Computed values

Within r2SCAN meta-GGA, ordered AgAlS0.5Te0.5Se (C2) (-1% biaxial strain in the (001) plane) is found to have a unit-cell parameter a of 12.27 Å, a b of 5.947 Å, a unit cell dimension c of 6.123 Å, a ρ_calc of 4.894 g cm⁻³, an avg. NN distance rNN of 2.410 Å and a minimum distance from Ag to its nearest neighbors of 2.543 Å.